First-principles data

monoclinic HfO2 [#14], cobalt replacing hafnium (Co(Hf)), charge +1, spin 1, about C1 symmetry, nucleus: Hf with 7 O at 2.03 to 2.24 Å, 3.11 Å from the atom with the most spin by DD-PBE0 on HSE06 geometries (remark: hardly checked against measurements for such a metal; a lower, rearranged state exists; the ground state is unsure; the isotropic part lacks core polarization) → A_iso(¹⁷⁷Hf) 6.11 MHz, axial part (A∥ − A_iso)/2 of the ¹⁷⁷Hf hyperfine tensor 0.56 MHz